Computed values

Compound	Symmetry	Case	Functional	Remark	Result
Cu2CdSiS3Se (0 1 0) surface	Cm	7.7 Å thick film	HSE06	-	electron affinity 3.86 eV
Ti3TaCo8	P-4m2	-	PBEsol	-	formation energy -0.33 eV/atom
Zr6MnIn2	P-62m	neutral In vacancy, 27-atom cell, from the pure elements	LDA	doubtful: it includes the strain energy of another functional's geometry	formation energy 3.26 eV
AgAlSnTe4	I-4	neutral vacant Te site, pure-element reservoirs, 35-atom supercell	r2SCAN	doubtful: it includes the strain energy of another functional's geometry	formation energy 1.60 eV
Na5LiAs2	C2/m	-	LDA	-	density of states within about 0.4 eV of the Fermi level 0.175 states/eV per atom
Ni5Cu4 (0 0 1) surface	I4/mmm	3.5 Å thick film	HSE06	doubtful: it includes the strain energy of another functional's geometry	surface energy 1.25 J/m2
Al4SeS3Cl4	P3m1	-	PET-MAD-S 1.6+D3(BJ) (machine-learned potential)	-	elastic constant C44 6.32 GPa; highest zone-centre vibration of the computed cell 587.9 cm⁻¹; energy of mixing from AlSCl and AlSeCl in the P3m1 structure 3.496 meV/atom; Poisson's ratio (Hill average) 0.274
Ti4ZnInN2	P-6m2	neutral Ti-on-In antisite, 32-atom cell	r²SCAN+D3(BJ)	-	density of states within about 0.4 eV of the Fermi level 0.557 states/eV per atom
Cd2Zn2S3Te	Pm	-	r2SCAN	-	calculated widest gap near the Fermi level 1.159 eV; calculated gap between filled and empty levels 1.159 eV
GeO	-	Al atom occupying a Ge lattice site in a sheet, 12.5% Al doping	HSE06	doubtful	electron affinity 2.98 eV
WMoSi2C4 (11-20) surface	P3m1	7.7 Å thick film	PBEsol	-	electron affinity 4.77 eV
CuSiO3	Pmma	Pt atom occupying a Cu lattice site, 1-in-6 replacement	rVV10	not the ground state	substitution energy 1.35 eV
La2PtAs2	P6_3/mmc	P atom occupying an As lattice site (6-fold site), 1-in-12 replacement	HSE06	-	substitution energy 0.07 eV
IrCo2Al4 (0001) surface	R-3m	12.9 Å thick film	TM	-	work function 4.55 eV
Ca4IrPt (0 0 1) surface	C2/c	10.5 Å thick film	r2SCAN	-	mean distance to the nearest neighbour 2.814 Å; distance between the film's outermost nuclei 9.461 Å; shortest distance between two atoms 2.624 Å
Ca3PdIn3Ge2	P-62m	-	PET-OMat-S (machine-learned potential)	-	shear modulus (Hill average) 31.43 GPa; Young's modulus (Hill average) 78.63 GPa; elastic constant C11 89.34 GPa; elastic constant C12 27.09 GPa; elastic constant C13 40.24 GPa; elastic constant C33 80.09 GPa